{"formula": "Ta self-diffusion along the Σ7 (321)[-111] symmetric tilt grain boundary in bcc Ta", "xc": "r²SCAN", "remark": "this method missed its lab check; metastable, as the host can rebuild around the defect", "E_f(Ta_i) [eV]": 1.55}